formula	space group	case	functional	result	measured
Pt2Ni2SiGe3	Pm	+2% biaxial strain in the (001) plane	MACE-MPA-0 (machine-learned potential)	volume 15.1 Å³ per atom	-
B2 MgLa	-	-	vdW-DF-cx	theoretical band gap 0.00 eV	band gap = 0 eV (a metal, no gap)